With ωB97M-V//r²SCAN+rVV10, we obtain for atomic O adsorbed on hydroxylated anatase TiO2(001), with 4.7 terminal OH per nm² (coverage 0.78 per nm²) (remark: not checked against measurements; the real surface's reconstruction is left out; a bond of the surface opens) an adsorption energy (negative if bound) of -1.82 eV and an adsorption energy (against half a free O2 molecule) of 0.86 eV.
With r²SCAN, we obtain for Al0.75Sc0.25N with 8.33% cation-site Ga doping in the layered-hexagonal (h-BN-type) phase, layers held planar (stress-free, one quasi-random Al32Sc12Ga4N48 cell) (remark: not checked against measurements) an energy relative to the wurtzite phase of 148.2 meV per formula unit.